Computed values

When interstitial oxygen diffusion in HfB₂ (hafnium boride) (P6/mmm) (along the slowest direction, in the (001) plane) is calculated with PBEsol + harmonic transition-state theory on rescaled r2SCAN geometries and vibrations (remark: not checked against measurements; most of the impurity would be trapped at vacancies, so a measured diffusivity would be lower), the log₁₀ D (D in m²/s) at 100 °C is -19.9, the log₁₀ D (D in m²/s) at 400 °C is -14.0, the log₁₀ D (D in m²/s) at 800 °C is -11.3, the diffusion E_a (local Arrhenius slope, 400 °C) is 0.98 eV and the log10 D_0 (D_0 in m²/s, T = 400 °C) is -6.7. When Cl migration by the interstitial mechanism in IrO2 (P42/mnm) (at rest Cl takes a site of O and pushes that atom out, in the fastest direction, along [001]) is calculated with RPBE + harmonic transition-state theory on rescaled r2SCAN geometries and vibrations (remark: not checked against measurements; one saddle of the network is mostly a move of host atoms, with an assumed prefactor; an unconverged hop may be higher; a lower path may have been missed; most of the impurity would be trapped at vacancies, so a measured diffusivity would be lower; reaching this path from the most stable site may cost more), the log₁₀ D (D in m²/s) at 100 °C is -17.0, the log₁₀ D (D in m²/s) at 400 °C is -12.8, the log₁₀ D (D in m²/s) at 800 °C is -10.8, the diffusion E_a (local Arrhenius slope, 400 °C) is 0.69 eV and the log10 D_0 (D_0 in m²/s, T = 400 °C) is -7.6. We ran PBEsol + harmonic transition-state theory on rescaled r2SCAN geometries and vibrations on interstitial nitrogen diffusion in intermetallic NbAl₃ (I4/mmm) (along [001], the slowest diffusion direction) (remark: not checked against measurements) and found that its log₁₀ D (D in m²/s) at 100 °C is -24.4, its log₁₀ D (D in m²/s) at 400 °C is -16.0, its log₁₀ D (D in m²/s) at 800 °C is -12.1, its diffusion E_a (local Arrhenius slope, 400 °C) is 1.39 eV and its log10 D_0 (D_0 in m²/s, T = 400 °C) is -5.6. We ran r2SCAN+rVV10 + harmonic transition-state theory on rescaled r2SCAN geometries and vibrations on interstitial boron diffusion in Nb (Im3̄m) (remark: the same calculation in r2SCAN missed its lab check on diffusivities) and found that its log₁₀ D (D in m²/s) at 100 °C is -18.2, its log₁₀ D (D in m²/s) at 400 °C is -13.0, its log₁₀ D (D in m²/s) at 800 °C is -10.6, its diffusion E_a (local Arrhenius slope, 400 °C) is 0.86 eV and its log10 D_0 (D_0 in m²/s, T = 400 °C) is -6.6.